When Al on Si's site next to a vacancy of O in alpha-quartz SiO2 (P3221) (net spin 0 μB at charge +1 and 1 μB at charge 0, in a metastable form at charge 0) is calculated with HISS + one-dimensional multiphonon theory with HSE06 coupling (remark: one charge is never the lowest (negative U); one vibration describes it poorly; from an extrapolated curve; near or past the s-wave limit, so it only shows fast capture; such values missed their lab check badly, and real capture can be far faster), the direct multiphonon capture cross-section at 300 K (electron capture at charge +1) is 6.2e-12 cm².

We ran HSE06 ΔSCF on r2SCAN geometries on a Ga atom (neighbours O at 1.82, 1.82, 1.90 and 1.95 Å; nearest metal Ga at 2.79 Å; 1.64 Å from the defect) at an O vacancy (charge +2; the missing O was bonded to 2 In, 1 Ga and 1 Zn; nearest metals Ga at 1.6 Å, Zn at 1.9 Å, In at 2.5 Å, In at 2.7 Å and In at 3.3 Å) in amorphous In-Ga-Zn oxide (In:Ga:Zn = 2:1:2) (remark: not checked against measurements; a learned potential made the glass; includes a lasting rearrangement of the glass; without the cell's charged background, about 0.2 eV higher per unit of positive charge) and found that its core-level Ga 2p binding-energy shift (relative to its element's mean in the defect-free film) is 0.58 eV.

We ran PBEsol on the band of the symmetric Si-C stretch of CH3 bonded to Si (mixed with the antisymmetric Al-N stretch of N bonded to three Al and Si; the lower in wavenumber of 2 such; one mode per cell) at the reacting site after the step SiMe3(NMe2) → SiMe3* + NMe2* on clean AlN(10-10) (in-plane cell area of 0.9 nm²) (remark: not checked against measurements; the product may have lower forms) and found that its infrared intensity (per cell, field normal to the surface) is 10 km/mol.

When the gas-phase ligand exchange RuOF4 + HN(CH3)2 → RuO(N(CH3)2)F3 + HF is calculated with CCSD(T)//ωB97X-D3(BJ) (remark: the same calculation in ωB97M-V missed its lab check on transition metals' reaction enthalpies), the reaction enthalpy at 298 K is -130.9 kJ/mol.

We ran r2SCAN+rVV10 on Pca2₁ ZrO2 with 6.25% Ga on cation sites, compensated by vacancies on 1.56% of O sites (biaxially strained (-3%) (001) film, single Zr30Ga2O63 SQS, coherent polarization reversal through the tetragonal structure) (remark: this method missed its lab check; real films switch at far lower fields) and found that its intrinsic coercive field from the path's steepest slope (forward) is 11.1 MV/cm and its intrinsic coercive field from the path's steepest slope (backward) is 7.2 MV/cm.

When interstitial Cl in Nb2N (P-31m) (another low site, Cl next to 6 Nb and 1 N, host N displaced off the lattice sites, 2.07 Å from the nearest ideal Nb site) is calculated with r2SCAN+rVV10 on rescaled r2SCAN geometries (remark: not checked against measurements; the lowest interstitial has a host atom off its site, which may take a high barrier to reach), the relative energy (above r2SCAN's most stable site, which has Cl next to 6 Nb and 1 N, host N displaced off the lattice sites; without zero-point energy) is 0.06 eV.

When the reaction Ru(cymene)* → Ru(cyclo[C(CH(CH3)2)CHCHC(CH2)CHCH])* + H* on Ru(0001) (cymene: p-cymene) is calculated with harmonic transition-state theory on rev-vdW-DF2 (remark: this method missed its lab check on barriers; an adsorbate's ring lies on the surface, and has nearly left its metal), the log10 of the backward rate constant in s⁻¹ (300 °C, per site at unit coverages) is 1.2.

When a He interstitial defect in NiSi2 (Fm-3m) (preferred site, He with 8 Si and 6 Ni as neighbors, referenced to gas-phase He) is calculated with RPBE on rescaled r2SCAN geometries (remark: not checked against measurements), the solution energy (without zero-point energy) is 1.78 eV and the solution energy (with zero-point energy from r2SCAN) is 1.90 eV.

We ran r2SCAN on HSE06 geometries on Li on Ga's site next to P on N's site in wurtzite GaN (P63mc) (charge -1, spin 1/2, about C3v symmetry, nucleus: P with 3 Ga at 2.24 Å and 1 Li at 2.37 Å, part of the defect and with the most spin) and found that its net spin on the atom (in its Voronoi cell) is 0.474 electrons.

We ran HSE06 (relaxed in HSE06) on H interstitial in amorphous In-W-Zn-O (In:W:Zn = 3:1:2) (155-atom cell, configuration 2) (remark: a learned potential made the glass; the activation energy is too high, to judge by measurements on In-Ga-Zn oxides) and found that its long-range migration barrier from the deepest site (charge +1) is 1.16 eV.

When the fourth first-order saddle point for rupture of the Zr-O bond of the Zr(OH)3-OZr(OH)3 cluster (a model of ZrO2) by HF2⁻ in aqueous solution (2 further explicit waters, etchant at 1 mol/L, a path on which the metal first binds the new group; at this point: Zr-O breaks) is calculated with B3LYP-D4/C-PCM, the Zr-O distance (bond to the leaving group) is 3.146 Å and the magnitude of the imaginary frequency is 97 cm-1.

We ran HSE06 on r2SCAN geometries on a Ga atom (bonded to 4 O; 3.35 Å from the defect) at an O vacancy (charge +2; the missing O was bonded to 2 Ga and 1 Zn; nearest metals Ga at 1.8 Å, Zn at 2.5 Å, Ga at 2.6 Å, Ga at 2.7 Å and Ga at 3.4 Å) in amorphous GaZnO_x (Ga/Zn = 1/1) (remark: such values missed their lab check; a learned potential made the glass; includes a lasting rearrangement of the glass; the sign means little, as η is near 1) and found that its quadrupole coupling C_Q of ⁷¹Ga is -19.3 MHz.

When an ordered monolayer of the phosphonic acid C2H7O3P (R-PO(OH)2 → RPO3H* + ½ H2, R = ethyl) on bare (111)-oriented platinum surface (4.28 molecules/nm², 2 per cell) is calculated with BEEF-vdW on rev-vdW-DF2 geometries (remark: this kind of calculation missed its lab check; such changes were mostly too negative), the change in work function on coating is -1.89 eV.

When an Au substitutional on Zn in ordered ZnSe0.25S0.75 (P-43m) (ordered phase of the alloy) is calculated with r2SCAN with HSE06 band edges + a polaron self-interaction correction (remark: this method missed its lab check on levels), the zero phonon line (electron capture at charge 0) is 1.84 eV, the relaxation energy (electron capture at charge 0) is 0.25 eV, the mean phonon energy (electron capture at charge 0) is 27 meV, the lower bound on the Huang Rhys factor (electron capture at charge 0) is 9.3, the classical barrier to nonradiative capture (electron capture at charge 0) is 2.56 eV and the emission width at 300 K (electron capture at charge 0) is 0.28 eV.

We ran G0W0@ωB97X-D3(BJ)//ωB97X-D3(BJ) on gaseous V(NH2)2 (name: diamidovanadium) (remark: not checked against measurements) and found that its binding energy of occupied level 7 (counted from the highest, with levels of like energy grouped) is 13.3 eV, its binding energy of occupied level 8 (counted from the highest, with levels of like energy grouped) is 15.6 eV and its binding energy of occupied level 9 (counted from the highest, with levels of like energy grouped) is 25.3 eV.

We ran B2GP-PLYP-D3(BJ)//ωB97X-D3(BJ) on the electron-impact appearance of F⁺ from gaseous WF6(thf), with neutral WF5(thf) and 2 e⁻ as co-products (thf: tetrahydrofuran) (remark: not checked against measurements) and found that its thermochemical threshold energy at 0 K is 21.10 eV.

We ran optB86b-vdW on a parallel bilayer of GaSe-type AlSe on HfSe2 sliding from AbC AbbA to AbC BccB stacking (bottom-up stacking notation, uppercase anions, strained into a commensurate 1×1 cell) (remark: not checked against measurements; sensitive to the choice of valence shells) and found that its interlayer binding energy (in AbC AbbA stacking) is 20.85 meV/Å², its sliding barrier (out of AbC AbbA stacking) is 22.99 meV per unit cell, its sliding barrier per area (out of AbC AbbA stacking) is 1.898 meV/Å², its sliding barrier (out of AbC BccB stacking) is 6.75 meV per unit cell and its peak interlayer shear stress (out of AbC AbbA stacking) is 387 MPa.

We ran HSE06//r2SCAN+rVV10 on the removal of one surface atom as H2O(g) on tetragonal SrTiO3(001) with TiO2 termination, initially bare, after uptake of 7.4 HCl/nm² (surface area of 1.21 nm² per cell) (remark: not checked against measurements; a rebuilt layer, which a real surface needn't reach; an upper bound) and found that its removal energy (at the easiest site found, with any ligands taken from the surface) is 1.67 eV.

When a H interstitial defect neighboring an In substitutional on Hf in m-HfO2 (μ_tot(q = +1) = 1 μB, μ_tot(q = 0) = 0 μB) is calculated with HSE06 (remark: such values missed their lab check), the effective phonon energy (charge +1, along the +1/0 configuration coordinate) is 28 meV, the relaxation energy (charge 0, from the geometry of charge +1) is 1.54 eV, the Huang Rhys factor (charge 0, from the geometry of charge +1) is 43, the effective phonon energy (charge 0, along the +1/0 configuration coordinate) is 32 meV and the emission width at 0 K (electron capture at charge +1) is 0.63 eV.

When an O atom (bonded to 2 In and 2 Ga; 2.58 Å from the defect) at an O vacancy (charge +2; the missing O was bonded to 2 In and 1 Ga; nearest metals Ga at 2.6 Å, In at 2.6 Å, In at 2.8 Å, In at 3.2 Å and In at 3.4 Å) in amorphous InGaO_x (In/Ga = 2/1) is calculated with r2SCAN (remark: not checked against measurements; a learned potential made the glass; includes a lasting rearrangement of the glass; without the cell's charged background, about 0.2 eV higher per unit of positive charge; with the core hole its sign may differ), the initial-state O 1s binding-energy shift (relative to its element's mean in the defect-free film) is 0.79 eV and the initial-state O 1s binding-energy shift (relative to the same atom without the defect) is 0.27 eV.

We ran HSE06 on r2SCAN geometries on Zr dissolved interstitially in amorphous silicon nitride SiN:H with 20% H (midgap Fermi level) (remark: not checked against measurements; the glass is a bond-switching model; no lower charge was tried; the guest binds to a flaw of the glass in some cells) and found that its most stable charge state is 0.00 e.

We ran HISS on O-site C with added H close to the a-Al2O3/a-In3GaZn2O8 interface (5.3 angstroms inside the In3GaZn2O8 (amorphous) from interface 1) (remark: one site in one model; the glass itself may hold the carrier; the passivant doesn't stay bonded at the defect; includes a wider rearrangement of the stack; an unsure charge correction; its depth differs with its charge; the same calculation in HSE06 missed its lab check) and found that its transition level above valence band of amorphous In3GaZn2O8 (+7/+5) is 2.87 eV.

When the reaction Ta(N(CH3)2)5(NH)* → Ta(HN(CH3)2)(N(CH3)2)4N* on N-terminated ε-TaN(10-11) is calculated with RPBE//rev-vdW-DF2 (remark: this method puts whole depositions too far uphill), the reaction energy (each species adsorbed separately) is -0.41 eV.

We ran r2SCAN on a Zn substitutional on Hf in ordered Hf0.5Zr0.5O2 (Pc) (μ_tot(q = 0) = 0 μB, μ_tot(q = -1) = 1 μB) (remark: one charge is never the lowest (negative U); one vibration describes it poorly; from an extrapolated curve; such barriers missed their lab check, and real ones can be far lower) and found that its classical capture barrier from the configuration-coordinate curves (electron capture at charge 0) is 0.01 eV.

We ran ωB97M-V/C-PCM//B3LYP-D4 on the cleavage of the Ge-H bond of GeH(SiH3)2-H (a cluster model of SiGe) by OH⁻ with N(CH3)4⁺ in aqueous solution (3 extra explicit H2O, [preassociated etchant] = 1 M, direct route, no adduct) (remark: this method missed its lab check; rough, as its top isn't a saddle; ωB97M-V's barriers for Ge and SiGe are far above those from measured etch rates) and found that its Gibbs energy barrier at 25 °C (largest rise from the reactants or any minimum reached first) is 128.0 kJ/mol and its log10 of the Eyring rate per bond in s⁻¹ (25 °C, 1 mol/L of preassociated etchant) is -9.6.

We ran HSE06 on r2SCAN geometries on an O atom (bonded to 2 In and 1 Ga; 3.36 Å from the defect) at an O vacancy holding one H (charge +1; as H on metal; the missing O was bonded to 1 In, 1 Ga and 2 Zn; nearest metals Zn at 1.9 Å, Zn at 2.0 Å, Ga at 2.1 Å, In at 2.4 Å and In at 3.3 Å) in a-InGaZnO (In:Ga:Zn = 2:3:1) (remark: such values missed their lab check; a learned potential made the glass) and found that its quadrupole coupling C_Q of ¹⁷O is 6.02 MHz.

We ran LAK on r2SCAN geometries on an O atom (bonded to 1 In, 1 Ga and 1 Zn; 2.64 Å from the defect) at an O vacancy with one H 4.1 Å away (charge +1; as H on metal; the missing O was bonded to 2 Ga and 1 Zn; the metals nearest to the vacant site are Zn at 2.0 Å, Ga at 2.5 Å, Ga at 3.3 Å, In at 3.6 Å and In at 3.7 Å) in underdense amorphous InGaZnO4 of density 4.75 g/cm³ (remark: such values missed their lab check; a learned potential made the glass; includes a lasting rearrangement of the glass) and found that its quadrupole coupling C_Q of ¹⁷O is 5.03 MHz.

When a Cl substitutional on O neighboring a Ca substitutional on Zr in monoclinic ZrO2 (P2_1/c) (charge 0, spin 1/2, on the O site with 3 Zr at a mean 2.09 Å, about C1 symmetry, nucleus: O with 2 Zr at 2.13 to 2.22 Å, 1 Ca at 2.31 Å, 1 Cl at 2.43 Å and 1 O at 2.44 Å, with the most spin) is calculated with DD-PBE0 on HSE06 geometries (remark: this charge is never the stable one), the isotropic ¹⁷O hyperfine coupling a is -40.9 MHz, the axial ¹⁷O hyperfine coupling b (A∥ = a + 2b) is -114 MHz, the quadrupole coupling eQVzz/h of ¹⁷O is -12.5 MHz and the net spin on the atom (in its Voronoi cell) is 0.728 electrons.

We ran LC-ωPBE-D3(BJ)/SMD//B3LYP-D4 on the water-phase oxidation of Si-Si in the silicon model cluster SiH2F-SiH3 by peroxyacetic acid with HF (3 extra waters included explicitly, relative to the preassociated etchant at 1 M, multistep oxidation path) (remark: this method missed its lab check; in ωB97M-V/SMD it lies below a neighboring minimum, so is no barrier from that side) and found that its Gibbs energy of the first transition state relative to the separated reactants (Si-O forms and H transfer, 25 °C) is 27.1 kJ/mol.

We ran ωB97M-V/SMD//B3LYP-D4 on Si-O bond breaking by HF(aq) in SiO2 modeled as a Si(OSiH3)2(OH)-OH cluster (3 additional explicit water molecules, 1 M etchant, associative mechanism) (remark: this method missed its lab check) and found that its Gibbs energy of the second transition state relative to the separated reactants (3 H transfers, 25 °C) is 50.6 kJ/mol and its Gibbs energy of the third intermediate relative to the separated reactants (adduct, 25 °C) is 22.0 kJ/mol.

We ran LDA on r2SCAN+rVV10 geometries on a shorted MIM capacitor with a wurtzite GaN(0001) layer and SrNbO3(001) electrodes (SrO termination) (8 cation monolayers, cubic SrNbO3 perovskite epitaxially strained to the film, atomically sharp interfaces, single domain) (remark: the same calculation in HSE06 missed its lab check; an electrode reconstructed; carriers spilled into the film in r2SCAN+rVV10, so barriers and fields reflect a pinned band edge, not the interface; in GaN, electron barriers came out too high and hole barriers too low) and found that its electron barrier (interface that the polarization points away from) is 1.96 eV, its electron barrier (interface that the polarization points toward) is -0.56 eV, its hole barrier (interface that the polarization points away from) is 0.00 eV and its hole barrier (interface that the polarization points toward) is 2.51 eV.

We ran HSE06 on r2SCAN geometries on an O atom (bonded to 1 Ga and 3 Zn; 3.69 Å from the defect) at an O vacancy holding two H (charge +2; as one H on metal and a hydroxyl; the missing O was bonded to 1 Ga and 3 Zn; nearest metals Ga at 1.7 Å, Zn at 2.1 Å, Zn at 2.1 Å, Zn at 2.3 Å and Zn at 3.4 Å) in amorphous Ga-Zn oxide (Ga:Zn = 1:5) (remark: such values missed their lab check; a learned potential made the glass) and found that its quadrupole coupling C_Q of ¹⁷O is 2.44 MHz.